Within DFT (PBEsol), P on the Ni site at the (101) twin boundary in MnP-type NiSi (solute coverage of 0.99 nm⁻²) (remark: not checked against measurements; a lower structure may exist) is found to have an energy of segregation from the same kind of site in bulk NiSi to the most stable site (negative if bound) of -1.94 eV.